Calculations on Ruddlesden-Popper ZrBa2O4 [I4/mmm] (under uniaxial strain of -1% in the [100] direction) with r2SCAN meta-GGA yield a frequency of the lowest Γ-point optical mode (negative values denote imaginary frequencies) of 83.81 cm⁻¹, an average κL at 300 K of 4.104 W/m-K, a 300 K lattice thermal conductivity (LTC) transverse to the c axis of 4.474 W/m-K, a c-axis lattice thermal conductivity at 300 K of 3.364 W/m-K and a direction-averaged lattice contribution to the thermal conductivity at 300 K with every element isotopically pure of 4.122 W/m-K. Calculations on monoclinic In3Sc6CdMg2 [C2/m] (+2.4% equibiaxial strain in (100), other strain components zero) with r2SCAN meta-GGA yield a frequency of the lowest Γ-point optical mode (negative values denote imaginary frequencies) of 55.05 cm⁻¹.